HSE predicts that TiTa$_2$SbTe$_6$ (Fmm2) has a calculated least direct gap of 0.96 eV.

GGA-PBEsol predicts that TiWRe$_2$ (R$\bar{3}$m) has a shear modulus of 150 GPa and a Young's modulus of 386 GPa.

r²SCAN predicts that the (110) surface of zinc-blende beryllium telluride has a surface energy of 0.45 J/m2.

Eliashberg theory (on r2SCAN's linear response, with PBEsol's spin-orbit correction) predicts that TiTa$_3$B$_8$ (P6/mmm) (spin-orbit: if heavy) has a coherence length without defects in r2SCAN, with any correction for spin-orbit coupling of 376 nm, a spread of the superconducting gap over the Fermi surface in r2SCAN, with any correction for spin-orbit coupling of 51 % and a product of λ and the phonons' mean square energy in r2SCAN, with any correction for spin-orbit coupling of 1223 meV².

r2SCAN+rVV10 predicts that the (01-14) surface of Na2Ca2N (P-3m1) has a work function of 2.77 eV.

r2SCAN+U predicts that KMn2FeO6 (C2/m) has a bulk modulus of 66 GPa.

DD-RSH-CAM with spin-orbit coupling predicts that CaPdO$_3$ (Cmcm) has a calculated band gap of 3.08 eV.

r²SCAN predicts that Ti$_3$SeS$_5$ (Pmn2$_1$) has an electronic permittivity by r2SCAN of 18.04.

r2SCAN+rVV10 predicts that GeSi$_2$ (I4$_1$/amd) has a volume of 20.8 Å³/atom.

the Bethe-Salpeter equation for an X-ray absorption spectrum (on r2SCAN's bands) predicts that POF$_3$ (phosphoryl fluoride) (R3m) has a cross-section at the first peak of the P K edge by the Bethe-Salpeter equation of 1.21 Mb.

r²SCAN predicts that RbLi2I2Br (Imm2) has a formation energy of -1.60 eV/atom.

r²SCAN gives Na$_3$Li$_2$Ge$_3$ (P6$_3$/mcm) a width of the hyperbolic range of photon energy of 0.00 eV, a chroma C* of 14, a lightness L* of 79, a redness a* of 6, a yellowness b* of 12 and a least plasma energy over polarisations of 2.11 eV.

r2SCAN+rVV10 predicts that LiGaGe$_2$Si$_5$As$_2$ (P2$_1$/m) has a bulk modulus of 64 GPa.

r2SCAN+rVV10 predicts that ordered BeTe$_{0.8}$Se$_{0.2}$ (R3m) has a formation energy of -0.53 eV/atom.

r²SCAN gives Ra6IrPt (R3) a net magnetic moment of 0.00 μB/atom.

HSE gives HgCd$_3$GeTe$_6$ (C2) a formation energy of -0.38 eV/atom.